Calculated properties

[r²SCAN+rVV10] clean GaAs(111)A-2×2, neutral In atom on Ga's site, 1.66 nm² cell: Bader charge of the In atom (in the top atomic layer) = 0.71 e, Bader charge of the In atom (in the third atomic layer) = 0.78 e, Bader charge of the In atom (in the fifth atomic layer) = 0.82 e
[r²SCAN+rVV10] bare (111) facet of bixbyite-structured In₂O₃, top In atom (originally bonded to 5 O) carrying 2 OiPr (the surface has 2 H on its O atoms), 1.78 nm² cell (remark: a state may be metastable): Bader atomic charge of In = 1.90 e, Σq_Bader over the ligands = -1.29 e, outward movement of the In atom = -0.07 angstrom, shortest bond distance from the In atom to the surface = 2.08 angstrom, number of unbroken bonds between the In atom and the surface = 3
[DFT (r2SCAN)] rhombohedral ordered PbZr₀.₅Ti₀.₅O₃ (R3m, #160), In_Pb center, on the 3a site with 9 O neighbours at a mean 2.77 Å: Bader charge on In for defect charge state q = +1 = 1.94 e, Bader charge on In for defect charge state q = -1 = 0.82 e
[DFT (r2SCAN)] LiNbO3-type LiTaO₃, In_Ta center: Bader charge on In for defect charge state q = +2 = 2.00 e, Bader charge on In for defect charge state q = -2 = 2.03 e
[DFT (r2SCAN)] sinoite (Si₂ON₂), In_Si center: Bader charge on In for defect charge state q = -1 = 1.79 e, Bader charge on In for defect charge state q = -3 = 1.09 e
[r²SCAN+rVV10] (01-12)-oriented InF₃ surface, top In atom (originally bonded to 6 F) carrying 3 I (the surface has 3 F fewer), 1.17 nm² cell (remark: a state may be metastable): Bader atomic charge of In = 1.57 e, Σq_Bader over the ligands = -1.07 e, outward movement of the In atom = 1.17 angstrom, shortest bond distance from the In atom to the surface = 2.07 angstrom, number of unbroken bonds between the In atom and the surface = 2
[r²SCAN+rVV10] 1T-HfS2 (P-3m1), In on Hf's site: Bader charge on In for defect charge state q = -1 = 1.45 e
[DFT (r2SCAN)] cubic diamond (C), In_C center: Bader charge on In for defect charge state q = +1 = 1.39 e, Bader charge on In for defect charge state q = 0 = 1.34 e, Bader charge on In for defect charge state q = -1 = 1.30 e
[r²SCAN+rVV10] rhombohedral MoS₂, In_Mo center: Bader charge on In for defect charge state q = -2 = 1.38 e, Bader charge on In for defect charge state q = -3 = 1.38 e
[r²SCAN+rVV10] AlN(11-20) surface without adsorbates, reaction In (adatom) + Al (top layer) → In (top layer) + Al (adatom) (incorporation of an adatom), 1.07 nm² cell: Bader charge of the In atom (as an adatom) = 0.12 e, Bader charge of the In atom (in the top layer) = 1.02 e
[hybrid DFT (HSE06)] In_B–H_ad complex in free-standing monolayer h-BN (remark: such sites, shapes and spins missed their lab check): Bader charge on In (q = -1) = 0.61 e, dNN(H–N), q = -1 = 1.02 angstrom, Bader charge on H (q = -1) = 0.47 e
[DFT (r2SCAN)] rutile TiO₂ (P4₂/mnm, #136), In_Ti center: Bader charge on In for defect charge state q = -1 = 2.05 e
[r²SCAN+rVV10] alpha-As₂Se₃, In_As center, on the 4e site with 3 Se neighbours at a mean 2.42 Å: Bader charge on In for defect charge state q = 0 = 1.11 e, Bader charge on In for defect charge state q = -1 = 0.87 e, Bader charge on In for defect charge state q = -2 = 0.66 e
[r²SCAN+rVV10] clean GaN(0001)-(2×2) surface with Ga adatoms, neutral In atom on Ga's site, 1.05 nm² cell: Bader charge of the In atom (in an adatom's place) = 0.10 e, Bader charge of the In atom (in the top atomic layer (a site that bears an adatom)) = 0.89 e, Bader charge of the In atom (in the top atomic layer (a threefold site)) = 1.34 e, Bader charge of the In atom (in the third atomic layer) = 1.56 e, Bader charge of the In atom (in the fifth atomic layer) = 1.58 e
[DFT (r2SCAN)] tetragonal PbTiO3 (P4mm), In on Pb's site: Bader charge on In for defect charge state q = +1 = 2.02 e, Bader charge on In for defect charge state q = -1 = 0.86 e
[DFT (r2SCAN)] GaN, In_Ga center: Bader charge on In for defect charge state q = 0 = 1.59 e
[DFT (r2SCAN)] ferroelectric orthorhombic HfO₂, In_Hf center: Bader charge on In for defect charge state q = +1 = 2.04 e, Bader charge on In for defect charge state q = -1 = 2.03 e
[DFT (r2SCAN)] 3C-SiC (F-43m, #216), In_C center (remark: this charge state isn't settled): Bader charge on In for defect charge state q = +3 = 0.07 e, Bader charge on In for defect charge state q = +2 = -0.13 e, Bader charge on In for defect charge state q = +1 = -0.29 e
[DFT (r2SCAN)] Ge, In_Ge center: Bader charge on In for defect charge state q = 0 = 0.42 e, Bader charge on In for defect charge state q = -1 = 0.41 e